DFT results

| compound | space group | theory | remark | ΔHf [eV atom⁻¹] |
|---|---|---|---|---|
| tetragonal Al2Ga2Yb | #139 | HSE06 hybrid DFT | doubtful: it includes the strain energy of another functional's geometry | -0.37 |
| tetragonal CdNa2O4Ti | #82 | DFT-LDA | doubtful: it includes the strain energy of another functional's geometry | -2.25 |
| tetragonal Nb5S4 | #87 | r2SCAN meta-GGA | - | -1.04 |
| rhombohedral C3HfNTi3 | #160 | DFT (PBEsol) | - | -1.20 |
| monoclinic Au3Ga2Pd3Sr2 | #12 | DFT (PBEsol) | - | -0.59 |
| ZnCoTe2O6 | P21/c | DFT (PBEsol) | - | -1.03 |
| monoclinic Fe5PdPt4 | #10 | HSE06 hybrid DFT | doubtful: it includes the strain energy of another functional's geometry | -0.47 |
| monoclinic Mg4NiO5 | #12 | DFT (PBEsol) | - | -2.34 |
| triclinic ordered Cu2HgSiTe3.5S0.5 | #1 | PET-MAD-S 1.6+D3(BJ) (machine-learned potential) | - | -0.16 |
| HfGeO4 | I41/a | HSE06 hybrid DFT | - | -2.68 |
| cubic Bi3Cu4In4Sb | #215 | DFT (PBEsol) | - | 0.07 |
| orthorhombic Al8Ir2Rh | #71 | DFT (PBEsol) | - | -0.62 |